Calculated properties

VFeSb (space group P63/mmc), (11-20) surface, 8.7 Å film / DFT (r2SCAN) (remark: doubtful) / vacuum work function 4.25 eV
Zr3Pt3ZnAl2, (010) film, about 12 Å thick ({10-10} on the underlying hexagonal axes) / hybrid DFT (HSE06) / vacuum work function 4.00 eV
ZrCuGa (space group Pnma), (1 0 0) face, t_film = 6.5 Å / DFT (r2SCAN) / vacuum work function 4.59 eV
PtSbSe (space group Pmn2₁), (0 1 0) face, t_film = 10.3 Å / DFT (PBEsol) / vacuum work function 4.41 eV
Ni₂CuIn (space group I-4m2), (1 0 0) face, t_film = 3.7 Å / DFT (r2SCAN) / vacuum work function 4.42 eV
Ba₂PdGa₂, (001)-oriented film, ~11 Å thick, indexed on the ordered crystal's axes / DFT (PBEsol) / vacuum work function 2.50 eV
BiSb₂Te₄ (space group R-3m), 2D sheet, 2L / BEEF-vdW / vacuum work function 4.54 eV
Zr4AlAs (space group P4/mcc), (101) surface, 6.3 Å film / HISS / vacuum work function 3.49 eV